Calculated properties

With DFT-PBEsol, we obtain for Lu5ScN6 (C2/m) a G_Hill of 153.8 GPa, a VRH-averaged elastic modulus E of 362.4 GPa, a VRH Poisson's ratio of 0.178, an isotropic aggregate VP of 5.989 km/s, a shear sound speed (polycrystalline) of 3.748 km/s and a Debye temperature (elastic) of 527.0 K. With PET-MAD-S 1.6 (machine-learned potential), we obtain for AuAg5La4 (Amm2) a ΔHf of -0.37 eV/atom. With DFT (r2SCAN), we obtain for Au4Ti (Pnma) (under biaxial strain of +1.5% in the (001) plane, other dimensions fixed) a density of states N(E) averaged over approximately EF ± 0.4 eV of 0.446 states/eV per atom and an average in-plane normal stress (+ tensile, − compressive) of 4.788 GPa. Calculations on Pt2NiGa (P4/mmm) with SCAN yield a magnetic moment per atom of 0.22 μ_B/atom. Calculations on AgPt6Zr (P4/mmm) (-2.4% equibiaxial strain in (001)) with PET-OMat-S (machine-learned potential) yield a volume per atom of 16.0 Å³ per atom. When Ti4AlN3 (P63/mmc) is measured, the band gap is 0 eV (a metal, no gap). With HSE12s, we obtain for Ti4AlN3 (P63/mmc) a computed band gap of 0.00 eV. Calculations on Pt6GeSi2 (Fmmm) (under biaxial strain of +1.6% in the (001) plane, other dimensions fixed) with DFT-PBEsol yield a density of states N(E) averaged over approximately EF ± 0.2 eV of 0.263 states/eV per atom, an energy difference ΔE with respect to the unstrained lattice of 11.86 meV per atom and an average in-plane normal stress (+ tensile, − compressive) of 7.475 GPa. Calculations on Mn2Ag2NiO6 (R3) (pressurized to 4 GPa) with DFT-PBEsol yield a magnetic moment per atom of 0.18 μ_B/atom. With DFT (LDA), we obtain for Ba3GeS4 (P4/mmm) a directionally averaged hole effective mass (harmonic mean) of 0.399 m₀. With BEEF-vdW, we obtain for Zr2Pt2Te3Se5 (Pm) (+1.6% uniaxial strain along [010], other dimensions held) an energy difference ΔE with respect to the unstrained lattice of 2.027 meV per atom and a longitudinal stress in uniaxial tension (+) or compression (−) of 1.459 GPa. Calculations on PdNi3 (I4/mmm) with MACE-MPA-0 (machine-learned potential) yield a ΔHf of 0.04 eV/atom. With r2SCAN+D3(BJ), we obtain for C6H4BCl3N2S (C2/m) a volume per atom of 14.0 Å³ per atom. Calculations on Sr2TeI2 (P-3m1) with DFT (LDA) yield a strong-absorption onset (α = 10 μm⁻¹) of 3.169 eV, a reflectance R at λ = 589 nm of 17.27 %, a real part of the complex refractive index at 589 nm of 2.422, a 589 nm extinction coefficient of 0.000, a real part of the complex refractive index at 193 nm of 1.712 and a 193 nm extinction coefficient of 1.724. Experiment gives NaNCO (R3m) a = 3.576, c = 15.1 Å and a density of 1.937 g/cm³ (F5_1 type). Calculations on NaNCO (R3m) with hybrid DFT (HSE06) yield a unit-cell parameter a of 3.650 Å, a lattice constant c of 15.06 Å, a volumetric mass density of 1.863 g/cm^3 and a mean NN distance of 1.506 Å. Calculations on Cd6PbZn3S2Te8 (P1) with hybrid DFT (HSE06) yield a ΔHf of -0.56 eV/atom. With hybrid DFT (HSE06), we obtain for Ru3V (Pm-3m) a computed band gap of 0.00 eV. With DFT-PBEsol, we obtain for Mo5Ni4 (I4/mmm) (+2% uniaxial strain along [110]) a density of states N(E) averaged over approximately EF ± 0.2 eV of 0.940 states/eV per atom, an energy difference ΔE with respect to the unstrained lattice of 2.701 meV per atom and a longitudinal stress in uniaxial tension (+) or compression (−) of 3.123 GPa. With DFT (r2SCAN), we obtain for wolframite-type ferric niobate (+2% equibiaxial strain in (001)) a maximum local spin moment of 4.127 μ_B, an energy difference ΔE with respect to the unstrained lattice of 7.870 meV per atom and an average in-plane normal stress (+ tensile, − compressive) of 5.913 GPa. Calculations on C10H24Cu2N4O8 (P-1) with rev-vdW-DF2+U (remark: not the ground state) yield a magnetic moment per atom of 0.04 μ_B/atom. Calculations on Sn2FeBa3O9 (P-3m1) ([11-20] axis strained by +1.6%, remaining dimensions unchanged) with DFT (r2SCAN) yield a density of states N(E) averaged over approximately EF ± 0.4 eV of 0.124 states/eV per atom, a spin polarization around the Fermi energy of 71.66 %, a maximum local spin moment of 3.536 μ_B, an energy difference ΔE with respect to the unstrained lattice of 2.565 meV per atom and a longitudinal stress in uniaxial tension (+) or compression (−) of 4.200 GPa. Calculations on Al4ScN5 (Immm) (-1.2% equibiaxial strain in (001)) with LAK yield a CBM effective mass of 0.55 m₀. Calculations on Al4Au3Ru (P4/mmm) with hybrid DFT (HSE06) (remark: without LO-TO splitting) yield an ω_max(Γ) of 296 1/cm. With DFT-PBEsol, we obtain for HgAg2SiS4 (Pmn2_1) a lowest ω_opt(Γ) (< 0 if imaginary) of 24.85 1/cm, a strong-absorption onset (α = 10 μm⁻¹) of 2.170 eV, a reflectance R at λ = 589 nm of 28.29 %, a real part of the complex refractive index at 589 nm of 3.214, a 589 nm extinction coefficient of 0.410 and a real part of the complex refractive index at 193 nm of 2.031. Calculations on In3P2Sb (I4/mmm) (pressurized to 2 GPa) with vdW-DF2 yield a volume per atom of 26.6 Å³ per atom.